DFT results

## BiScAs2Se4Te2 in Cm
r2SCAN+D3(BJ) results
mean distance from As to its 3 nearest neighbours: 2.677 Å
mean distance from Bi to its 3 nearest neighbours: 2.817 Å

## Sb4AsPS4 in Cm
r2SCAN+D3(BJ) results
mean distance from As to its 3 nearest neighbours: 2.562 Å
mean distance from P to its 3 nearest neighbours: 2.511 Å